First-principles data

compound  symmetry  case  method  remark  result
tetragonal SrEuI₂F₂  P4mm  -  r2SCAN+rVV10  -  on-site magnetic moment m_Eu 6.77 Bohr magnetons
monoclinic Ba₃Cu₂As₄  C2/m  (001) facet, As termination above Ba  r2SCAN+rVV10  -  work function φ 3.53 eV
LaCuW2O8  P-1  (10-1) surface, ending in O over O, from the bulk band edges  r2SCAN  -  ionisation energy 5.51 eV
double perovskite strontium magnesium molybdate  I4/m  strontium-site vacancy  r2SCAN with HSE06 band edges  further charges may be stable  charge-state transition level (+2/−1) referenced to the VBM 0.88 eV; charge-state transition level (+2/−1) under the CBM 2.66 eV; charge-state transition level (−1/−2) referenced to the VBM 1.06 eV; charge-state transition level (−1/−2) under the CBM 2.48 eV